Formula  Symmetry  Functional  Mean density of states in a window of roughly ±0.4 eV centred on EF [states/eV per atom]
alpha-Sn  -  HSE06  0.037
triclinic MoOI2Cl2  P1, no. 1  r2SCAN+rVV10  0.302